First-principles data

Formula & Symmetry & System & Theory & Result \\
\hline
Pt₂In₃ & P3̄m1, no. 164 & As-on-Pt substitution, 1 in 12 & HSE12 & density of states within about 0.4 eV of the Fermi level 0.197 states/eV per atom \\
Ta₄VN₅ & P6̄m2, no. 187 & neutral missing Ta atom (site 2 of 2), 40-atom cell & DFT-HSE06 & density of states within about 0.4 eV of the Fermi level 0.088 states/eV per atom; spin polarisation near the Fermi level 26.73 %; net spin moment of the cell 1.175 μB; largest spin moment on one atom 1.207 μB \\